Calculated properties

formula & space group & observed & method & result \\
\hline
Bi₂In₂Tl & P3̄m1 & - & r2SCAN+rVV10 & density 8.53 g cm⁻³; cohesive energy E_c 2.55 eV atom⁻¹; DOS at E_F 0.331 per eV per atom \\
HgB₂Se₄ & I4̄ & - & DFT-r2SCAN & density 6.25 g cm⁻³; energy above the lowest-energy combination of other phases 63 meV atom⁻¹; cohesive energy E_c 3.44 eV atom⁻¹ \\
AcPb₂SrO₆ & Imm2 & - & DFT-PBE & density 8.35 g cm⁻³; energy above the lowest-energy combination of other phases 79 meV atom⁻¹; cohesive energy E_c 4.88 eV atom⁻¹; DOS at E_F 0.12 per eV per atom \\
Ga₆CdMgEr₂ & Imm2 & - & DFT-r2SCAN & density 7.73 g cm⁻³; energy above the lowest-energy combination of other phases 47 meV atom⁻¹; DOS at E_F 0.29 per eV per atom \\
NbTi₂O₄ & I4/mmm & - & DFT-PBEsol & density 5.92 g cm⁻³; DOS at E_F 0.48 per eV per atom \\
NaSCN & Pca21 & NaSCN (Pnma): density = 1.7 g/cm³ & DFT-PBEsol & density 1.88 g cm⁻³ \\
Mo₃AcLiO₈ & P3m1 & - & r2SCAN+U & density 6.50 g cm⁻³; energy above the lowest-energy combination of other phases 126 meV atom⁻¹ \\
TaH2 & R3m & - & DFT-r2SCAN & density 13.21 g cm⁻³; DOS at E_F 0.27 per eV per atom \\
NiGe₂Se₄ & P2/m & - & r2SCAN+rVV10 & density 5.16 g cm⁻³; energy above the lowest-energy combination of other phases 37 meV atom⁻¹; cohesive energy E_c 3.69 eV atom⁻¹ \\
K₂ZnSe₂O₆ & R3̄m & - & r2SCAN+rVV10 & density 4.12 g cm⁻³; energy above the lowest-energy combination of other phases -24 meV atom⁻¹; cohesive energy E_c 3.86 eV atom⁻¹ \\
BiNaSb₂Te₂ & P3m1 & - & DFT-r2SCAN & density 6.35 g cm⁻³; energy above the lowest-energy combination of other phases 67 meV atom⁻¹; cohesive energy E_c 2.53 eV atom⁻¹; DOS at E_F 0.07 per eV per atom \\
FeNiPtGe & Pmmm & - & DFT-r2SCAN & density 12.18 g cm⁻³; cohesive energy E_c 4.92 eV atom⁻¹; DOS at E_F 0.379 per eV per atom \\